Calculated properties

CuFeO(PO4) (space group Pnma)
functional: r²SCAN+U
average electron effective mass: 48.00 m_e

V₃Ga (space group P4/mmm, no. 123)
functional: r2SCAN
K0: 130 GPa